First-principles data

The reaction ZnEt* → Zn* + Et* (further dissociation; following ZnEt2 → ZnEt* + Et*; the grafted Zn is bonded to one O of the surface) on clean wurtzite ZnO(10-10) surface (1.34 nm² supercell) was studied in r²SCAN+rVV10, where its Bader charge of the reacting O atom at the transition state equals -1.25 e and its Bader charge of the reacting C atom at the transition state equals -0.43 e.

Within r²SCAN+rVV10, the etch step NF3(g) → 2 F (each on 1 Al) + NF (on 2 Al and 2 O), with the surface's Al-O formed, and Al-O parted (NF3 breaking its N-F bond) on bare amorphous Al2O3 (1.11 nm² cell) (remark: one patch of a glass that a learned potential made; charges from the smooth valence density) is found to have a Bader charge of the reacting O atom at the transition state of -1.61 e, a Bader charge of the reacting Al atom at the transition state of 2.48 e, a Bader charge of the reacting N atom at the transition state of 0.94 e and a Bader charge of the reacting F atom at the transition state of -0.47 e.

The etch step (*O)2SiF2 + Cl2(g) → (*O)SiClF2 + *OCl (Cl2 breaking the Si-O back bond) on SiO2(0001) (α-quartz) bearing 9.7 F nm⁻² (1.44 nm² supercell) was studied in r²SCAN+rVV10, where its Bader charge of the reacting O atom at the transition state equals -1.22 e and its Bader charge of the reacting Si atom at the transition state equals 3.31 e.